Simulation summary

Formula	Space group	Functional	Result
SrZnO2 (strontium zinc oxide)	Pnma	the study of doping limits (r2SCAN, against HSE06's band edges)	p-type doping limit above the valence-band top 0.34 eV; n-type doping limit below the conduction-band bottom 0.14 eV
Ta2O5	Pmmn	the study of doping limits (r2SCAN, against HSE06's band edges)	p-type doping limit above the valence-band top 1.31 eV; n-type doping limit below the conduction-band bottom -0.06 eV
Hf3Sn7O20	Cmmm	the study of doping limits (r2SCAN, against HSE06's band edges)	p-type doping limit above the valence-band top 0.63 eV; n-type doping limit below the conduction-band bottom -1.04 eV
CdIn3GeN5	C2221	the study of doping limits (r2SCAN, against HSE06's band edges)	p-type doping limit above the valence-band top 2.02 eV; n-type doping limit below the conduction-band bottom -1.92 eV
GeSi	R-3m	the study of doping limits (r2SCAN, against HSE06's band edges)	p-type doping limit above the valence-band top -1.68 eV; n-type doping limit below the conduction-band bottom -0.67 eV
Hg2CdTeSeS	Cc	the study of doping limits (r2SCAN+rVV10, against HSE06's band edges)	p-type doping limit above the valence-band top -0.07 eV; n-type doping limit below the conduction-band bottom -0.65 eV
famatinite-type In3GaAs4	I-42m	the study of doping limits (r2SCAN, against HSE06's band edges)	p-type doping limit above the valence-band top -0.60 eV; n-type doping limit below the conduction-band bottom -1.08 eV
Na2BiSbO6	R3	the study of doping limits (r2SCAN, against HSE06's band edges)	p-type doping limit above the valence-band top 1.92 eV; n-type doping limit below the conduction-band bottom -0.92 eV
NaTl5Sr9O12	P31m	the study of doping limits (r2SCAN+rVV10, against HSE06's band edges)	p-type doping limit above the valence-band top 0.62 eV; n-type doping limit below the conduction-band bottom 1.02 eV; lower doping limit 0.62 eV
Rb15In7Ir8O30	C2/m	the study of doping limits (r2SCAN, against HSE06's band edges)	p-type doping limit above the valence-band top -1.15 eV; n-type doping limit below the conduction-band bottom 2.62 eV
chalcopyrite magnesium silicon arsenide	-	the study of doping limits (r2SCAN, against HSE06's band edges)	p-type doping limit above the valence-band top 0.04 eV; n-type doping limit below the conduction-band bottom 0.07 eV; lower doping limit 0.04 eV
Li4Sr4Sb3As	Pm	the study of doping limits (r2SCAN+rVV10, against HSE06's band edges)	p-type doping limit above the valence-band top -0.86 eV; n-type doping limit below the conduction-band bottom -0.24 eV